{"formula": "alpha-germanium monosulfide", "case": "+1.2% biaxial strain in the (100) plane", "xc": "rev-vdW-DF2", "longest distance from Ge to its first shell of neighbours [Å]": 2.478, "strain normal to the (100) plane [%]": -0.506}
{"formula": "Na2CoGeO4", "sg": "Pmn21, No. 31", "case": "+1% biaxial strain in the (100) plane", "xc": "GGA-PBEsol", "longest distance from Ge to its first shell of neighbours [Å]": 1.795, "strain normal to the (100) plane [%]": -0.634}
{"formula": "ordered TaSi0.5Ge0.5", "sg": "Pmmm, No. 47", "case": "at 3 GPa", "xc": "GGA-PBE", "longest distance from Ge to its first shell of neighbours [Å]": 2.614, "change in volume [%]": -1.702}
{"formula": "Pt4Ni4GeSi7", "sg": "Pm", "case": "-2.4% biaxial strain in the (001) plane", "xc": "GGA-PBE", "longest distance from Ge to its first shell of neighbours [Å]": 2.681, "strain normal to the (001) plane [%]": 1.928}
{"formula": "CaZrNi4Ge4", "sg": "C2/m, No. 12", "case": "-0.5% biaxial strain in the (100) plane", "xc": "GGA-PBEsol", "longest distance from Ge to its first shell of neighbours [Å]": 2.463, "strain normal to the (100) plane [%]": 0.575}
{"formula": "Ni2GeSi", "sg": "P21/m", "case": "-2.4% uniaxial strain along [100]", "xc": "GGA-PBEsol", "longest distance from Ge to its first shell of neighbours [Å]": 2.772, "mean transverse strain [%]": 0.875}
{"formula": "magnesium metagermanate", "sg": "C2/m, No. 12", "case": "+1.5% uniaxial strain along [100]", "xc": "GGA-PBE", "longest distance from Ge to its first shell of neighbours [Å]": 1.841, "mean transverse strain [%]": -0.281}
{"formula": "IrPtGeSi", "sg": "Pm", "case": "-1% biaxial strain in the (010) plane", "xc": "GGA-PBE", "longest distance from Ge to its first shell of neighbours [Å]": 2.939, "strain normal to the (010) plane [%]": 0.999}
{"formula": "SnPbSi4Ge6", "sg": "Pm, No. 6", "case": "-3% biaxial strain in the (010) plane", "xc": "r²SCAN", "longest distance from Ge to its first shell of neighbours [Å]": 2.656, "strain normal to the (010) plane [%]": 1.655}
{"formula": "Ge5Si7", "sg": "Cm, No. 8", "case": "+1% biaxial strain in the (001) plane", "xc": "GGA-PBEsol", "longest distance from Ge to its first shell of neighbours [Å]": 2.476}
{"formula": "Ge3Cl8", "sg": "P21/c, No. 14", "case": "+1.6% uniaxial strain along [010]", "xc": "rev-vdW-DF2", "longest distance from Ge to its first shell of neighbours [Å]": 2.485, "mean transverse strain [%]": -0.287}
{"formula": "MnP-type platinum monogermanide", "case": "-0.5% biaxial strain in the (001) plane", "xc": "GGA-PBEsol", "longest distance from Ge to its first shell of neighbours [Å]": 2.649, "strain normal to the (001) plane [%]": 0.570}